{"compound": "PtIr3Sc4", "space_group": "P4/mmm, No. 123", "system": "iridium-193 Mössbauer spectra", "method": "DFT (r2SCAN)", "mean isomer shift against Ir metal [mm/s]": 1.22}
{"compound": "Sr3Ir3Ga8", "space_group": "Immm", "system": "193Ir Mössbauer spectrum", "method": "DFT (r2SCAN)", "mean isomer shift against Ir metal [mm/s]": -0.34}
{"compound": "Ir3Ru2Fe", "space_group": "P21/m, No. 11", "system": "iridium-193 Mössbauer spectra", "method": "DFT (r2SCAN)", "mean isomer shift against Ir metal [mm/s]": 0.69}
{"compound": "Ir5TiSc2B2", "space_group": "P4/mbm, No. 127", "system": "iridium-193 Mössbauer spectra", "method": "DFT (r2SCAN)", "mean isomer shift against Ir metal [mm/s]": 0.38}
{"compound": "PdIr3Sr2Sb4", "space_group": "P-4m2, No. 115", "system": "iridium-193 Mössbauer spectra", "method": "DFT (r2SCAN)", "mean isomer shift against Ir metal [mm/s]": -0.24}
{"compound": "Ir5Zr2MgB2", "space_group": "P4/mbm, No. 127", "system": "iridium-193 Mössbauer spectra", "method": "DFT (r2SCAN)", "mean isomer shift against Ir metal [mm/s]": 0.01}
{"compound": "ZrIr4Si2", "space_group": "Pnma", "system": "193Ir Mössbauer spectrum", "method": "DFT (r2SCAN)", "mean isomer shift against Ir metal [mm/s]": -0.23}
{"compound": "Ir3ZrMg2", "space_group": "Cmmm, No. 65", "system": "iridium-193 Mössbauer spectra", "method": "DFT (r2SCAN)", "mean isomer shift against Ir metal [mm/s]": 0.32}
{"compound": "Hf2Ir3In2", "space_group": "R-3m", "system": "193Ir Mössbauer spectrum", "method": "DFT (r2SCAN)", "mean isomer shift against Ir metal [mm/s]": 0.38}
{"compound": "Ir2TaZr", "space_group": "Amm2, No. 38", "system": "iridium-193 Mössbauer spectra", "method": "DFT (r2SCAN)", "mean isomer shift against Ir metal [mm/s]": 1.60}
{"compound": "SrLa3Ir8", "space_group": "R3m", "system": "193Ir Mössbauer spectrum", "method": "DFT (r2SCAN)", "mean isomer shift against Ir metal [mm/s]": 1.09}
{"compound": "Ir5Ru", "space_group": "P4/mmm, No. 123", "system": "iridium-193 Mössbauer spectra", "method": "DFT (r2SCAN)", "mean isomer shift against Ir metal [mm/s]": 0.20}
{"compound": "Ir6MoTa", "space_group": "P4/mmm, No. 123", "system": "iridium-193 Mössbauer spectra", "method": "DFT (r2SCAN)", "mean isomer shift against Ir metal [mm/s]": 0.47}
{"compound": "Ir3Mg2Si", "space_group": "Cmmm, No. 65", "system": "iridium-193 Mössbauer spectra", "method": "DFT (r2SCAN)", "mean isomer shift against Ir metal [mm/s]": -0.45}
{"compound": "Al2AuIr2FeTi2", "space_group": "P-4m2, No. 115", "system": "iridium-193 Mössbauer spectra", "method": "DFT (r2SCAN)", "mean isomer shift against Ir metal [mm/s]": 0.98}
{"compound": "Sn2Ir2Ce", "space_group": "P4/nmm, No. 129", "system": "iridium-193 Mössbauer spectra", "method": "DFT (r2SCAN)", "mean isomer shift against Ir metal [mm/s]": -0.23}
{"compound": "TaWIr6", "space_group": "P4/mmm", "system": "193Ir Mössbauer spectrum", "method": "DFT (r2SCAN)", "mean isomer shift against Ir metal [mm/s]": 0.39}
{"compound": "Ga3Ir4Mn", "space_group": "Pmmm, No. 47", "system": "iridium-193 Mössbauer spectra", "method": "DFT (r2SCAN)", "mean isomer shift against Ir metal [mm/s]": -1.01}
{"compound": "Ir4NiY2P3", "space_group": "P-4m2, No. 115", "system": "iridium-193 Mössbauer spectra", "method": "DFT (r2SCAN)", "mean isomer shift against Ir metal [mm/s]": 0.08}
{"compound": "Al2CuIr2VTi2", "space_group": "P-4m2, No. 115", "system": "iridium-193 Mössbauer spectra", "method": "DFT (r2SCAN)", "mean isomer shift against Ir metal [mm/s]": 1.07}
{"compound": "Cr2MnIr9", "space_group": "P-1", "system": "193Ir Mössbauer spectrum", "method": "DFT (r2SCAN)", "mean isomer shift against Ir metal [mm/s]": 0.43}
{"compound": "PdIr5La8", "space_group": "I-4, No. 82", "system": "iridium-193 Mössbauer spectra", "method": "DFT (r2SCAN)", "mean isomer shift against Ir metal [mm/s]": 2.93}
{"compound": "Ir6NiV", "space_group": "Fmmm, No. 69", "system": "iridium-193 Mössbauer spectra", "method": "DFT (r2SCAN)", "mean isomer shift against Ir metal [mm/s]": 0.48}
{"compound": "ordered IrGe0.5Si0.5", "space_group": "P21/c, No. 14", "system": "iridium-193 Mössbauer spectra", "method": "DFT (r2SCAN)", "mean isomer shift against Ir metal [mm/s]": -0.57}